First-principles data

r2SCAN meta-GGA predicts that the (101̄0) facet of AlPt₂Y (space group P6₃/mmc, hexagonal) (11.2 Å film) has a mean nearest-neighbour distance of 2.637 Å, a vertical distance between the film's topmost and bottommost nuclei of 9.688 Å and a separation of the closest pair of atoms of 2.531 Å.
HSE06 hybrid DFT gives the (100) facet of GaIn₄P₅ (space group I4̄m2, tetragonal) (6.1 Å film) a mean nearest-neighbour distance of 2.484 Å, a vertical distance between the film's topmost and bottommost nuclei of 4.596 Å and a separation of the closest pair of atoms of 2.367 Å.